Calculated properties

| Crystal | System | Functional | Shortest bond length between an Zr atom of the adsorbate and an Pt atom of the surface [Å] |
|---|---|---|---|
| Zr(NMe2)4 adsorbed on bare Pt(111) | coverage 0.94 per nm², intact | rev-vdW-DF2 | 2.84 |